| Crystal | Space group | Theory | Result |
|---|---|---|---|
| intermetallic TiVCo2 | P4/mmm | r2SCAN + spin-orbit coupling | μ_orb of V (spins ∥ c) 0.004 Bohr magnetons; Ti orbital magnetic moment (spin quantization axis along a) -0.011 Bohr magnetons |
| intermetallic YCr4Al8 | I4/mmm | r2SCAN + spin-orbit coupling | μ_orb of Cr (spins ∥ c) -0.005 Bohr magnetons; Cr orbital magnetic moment (spin quantization axis along a) -0.008 Bohr magnetons |
| La4MnOS6 | P63mc | r2SCAN + spin-orbit coupling | μ_orb of Mn (spins ∥ c) 0.007 Bohr magnetons; Mn orbital magnetic moment (spin quantization axis along a) 0.006 Bohr magnetons |
| intermetallic V4MnGa | P4/mmm | r2SCAN + spin-orbit coupling | μ_orb of Mn (spins ∥ c) 0.008 Bohr magnetons; Mn orbital magnetic moment (spin quantization axis along a) 0.008 Bohr magnetons |
| intermetallic Mn3FeRh4 | Pmmm | r2SCAN + spin-orbit coupling | Fe orbital magnetic moment (spin quantization axis along a) 0.060 Bohr magnetons; Fe orbital magnetic moment (spin quantization axis along b) 0.061 Bohr magnetons |
| thorium cobalt silicide ThCo2Si2 | I4/mmm | r2SCAN + spin-orbit coupling | μ_orb of Si (spins ∥ c) -0.001 Bohr magnetons; Th orbital magnetic moment (spin quantization axis along a) -0.013 Bohr magnetons; Si orbital magnetic moment (spin quantization axis along a) -0.002 Bohr magnetons |
| intermetallic MnRhIrPt | Pmmm | r2SCAN + spin-orbit coupling | Mn orbital magnetic moment (spin quantization axis along b) 0.039 Bohr magnetons; Mn orbital magnetic moment (spin quantization axis along a) 0.038 Bohr magnetons |
| yttrium manganese iridium silicide Y2MnIr3Si4 | P-4m2 | r2SCAN + spin-orbit coupling | μ_orb of Y (spins ∥ c) -0.002 Bohr magnetons; μ_orb of Mn (spins ∥ c) 0.041 Bohr magnetons |
| copper manganese sulfide Cu3MnS4 | I-42m | r2SCAN + spin-orbit coupling | μ_orb of S (spins ∥ c) -0.003 Bohr magnetons; S orbital magnetic moment (spin quantization axis along a) -0.003 Bohr magnetons |
| lithium lead chromium oxide LiPbCrO4 | Imma | r2SCAN + spin-orbit coupling | Cr orbital magnetic moment (spin quantization axis along b) -0.028 Bohr magnetons |
| intermetallic Ti2Co3Zn | P4/mmm | r2SCAN + spin-orbit coupling | Ti orbital magnetic moment (spin quantization axis along a) -0.013 Bohr magnetons |
| intermetallic FeNi | P-6m2 | r2SCAN + spin-orbit coupling | μ_orb of Fe (spins ∥ c) 0.057 Bohr magnetons; Fe orbital magnetic moment (spin quantization axis along a) 0.052 Bohr magnetons |
| intermetallic RuPdPt6 | P4/mmm | r2SCAN + spin-orbit coupling | Ru orbital magnetic moment (spin quantization axis along a) 0.075 Bohr magnetons; μ_orb of Ru (spins ∥ c) 0.085 Bohr magnetons |
| monoclinic NaMnO2 | - | r2SCAN + spin-orbit coupling | local orbital moment on Mn with [1 −0.15 −0.91] as the spin quantisation axis -0.018 Bohr magnetons; local orbital moment on Mn with [−0.91 1 −0.95] as the spin quantisation axis -0.001 Bohr magnetons |
| Zr2Fe2Ge2C | C2/m | r2SCAN + spin-orbit coupling | local orbital moment on Fe with [1 0 0.27] as the spin quantisation axis 0.063 Bohr magnetons |
| Ni5Ir | C2/m | r2SCAN + spin-orbit coupling | Ir orbital magnetic moment (spin quantization axis along b) 0.157 Bohr magnetons; local orbital moment on Ir with [1 0 0.09] as the spin quantisation axis 0.167 Bohr magnetons |
| barium chromium cobalt phosphide BaCrCoP2 | I-4m2 | r2SCAN + spin-orbit coupling | μ_orb of Cr (spins ∥ c) 0.001 Bohr magnetons; μ_orb of Co (spins ∥ c) 0.059 Bohr magnetons; μ_orb of P (spins ∥ c) 0.002 Bohr magnetons; Cr orbital magnetic moment (spin quantization axis along a) -0.006 Bohr magnetons; Co orbital magnetic moment (spin quantization axis along a) 0.070 Bohr magnetons; P orbital magnetic moment (spin quantization axis along a) 0.002 Bohr magnetons |
| Cr2NiRh5 | I4/mmm | r2SCAN + spin-orbit coupling | μ_orb of Cr (spins ∥ c) -0.001 Bohr magnetons |
| Rb3Mn2GeCl9 | P-3m1 | r2SCAN + spin-orbit coupling | μ_orb of Mn (spins ∥ c) 0.005 Bohr magnetons; Mn orbital magnetic moment (spin quantization axis along a) 0.005 Bohr magnetons |
| Fe2Sn(PO4)3 | R-3c | r2SCAN + spin-orbit coupling | μ_orb of Fe (spins ∥ c) 0.015 Bohr magnetons; Fe orbital magnetic moment (spin quantization axis along a) 0.017 Bohr magnetons |
| LaFeRuP2 | I-4m2 | r2SCAN + spin-orbit coupling | Fe orbital magnetic moment (spin quantization axis along b) 0.038 Bohr magnetons; local orbital moment on Fe with [1 0 0.07] as the spin quantisation axis 0.038 Bohr magnetons |
| intermetallic ZrRu2 | Fd-3m | r2SCAN + spin-orbit coupling | orbital moment μL of Ru with magnetisation parallel to [1 −1 −1] 0.021 Bohr magnetons; orbital moment μL of Ru with magnetisation parallel to [110] 0.021 Bohr magnetons |
| intermetallic Hf2CoPd | C2/m | r2SCAN + spin-orbit coupling | local orbital moment on Co with [0.65 0 1] as the spin quantisation axis 0.040 Bohr magnetons |
| intermetallic CrRh4Zn3 | P4/mmm | r2SCAN + spin-orbit coupling | μ_orb of Cr (spins ∥ c) 0.007 Bohr magnetons; Cr orbital magnetic moment (spin quantization axis along a) 0.002 Bohr magnetons |